First-principles data

DFT (LDA) run on Ag₂F(101̄0) (No. 164), d_slab = 12.5 Å finished: density of states within about 0.2 eV of the Fermi energy = 0.112 states/eV per atom
DFT-PBE run on CdHg₂S₃(112̄0) (No. 156), d_slab = 6.2 Å finished: calculated direct gap Eg,dir = 1.159 eV
PBE+D3(BJ) run on ZrSn₂S₆ (No. 12), 2D slab, number of layers: 1 finished: VBM depth below vacuum = 6.61 eV
TPSS run on ordered MgS₀.₂Se₀.₆Te₀.₂(100) (No. 44), d_slab = 4.3 Å finished: VBM depth below vacuum = 5.74 eV
DFT-PBEsol run on MoGeSi(110) (No. 107), d_slab = 7.0 Å finished: work function = 4.31 eV
DFT-PBEsol run on MgHfO₃ (No. 12) finished: atomic volume = 12.3 A^3/atom
DFT-PBEsol run on NaLaHf₂O₆ (No. 121) finished: atomic volume = 13.1 A^3/atom
PBE0@PBE run on Ga₂AlAs₃(010) (No. 44), d_slab = 12.1 Å finished: calculated band gap = 2.19 eV
PET-OMAD-S (machine-learned potential) run on CdGeN2 (P3m1) (remark: without LO-TO splitting) finished: top zone-centre optical mode = 838 1/cm
DFT-PBEsol run on In₃PAsSb(112̄0) (No. 156), d_slab = 6.5 Å finished: electron affinity (EA) = 4.56 eV
DFT-PBEsol run on C(111) (No. 227), 16.4 Å layer with hydrogen surface passivation finished: calculated band gap = 2.65 eV; vs expt.: bulk C (diamond, Fd-3m): band gap 5.4 eV (298 K)
HSE06@PBE run on SnSi₁₁ (No. 8) finished: calculated maximum gap around the Fermi energy = 0.568 eV, calculated HOMO-LUMO energy gap ΔEHL = 0.568 eV
DFT-PBEsol run on Mg₃La (No. 225) finished: a-axis lattice constant = 7.426 Å, ρ = 3.436 g/cm³, nearest-neighbor distance averaged over all atoms = 3.215 Å, closest atom–atom distance = 3.215 Å; vs expt.: a = 7.468 Å (BiF3 type, powder, X-ray Rietveld refinement)
DFT (LDA) run on Ge₅Si(100) (No. 44), 4.0 Å layer with hydrogen surface passivation finished: calculated direct gap Eg,dir = 2.151 eV
AM05 run on Ca6Cu3Al19Sn2 (Cmm2), middle pair (remark: doubtful: it includes the strain energy of another functional's geometry) finished: pairwise interaction energy ΔE_int (positive = repulsive) = 0.002 eV
PET-MAD-S 1.6 (machine-learned potential) run on RuNi₂Si₆(001) (No. 71), d_slab = 11.6 Å finished: surface energy per unit area = 1.69 J m⁻²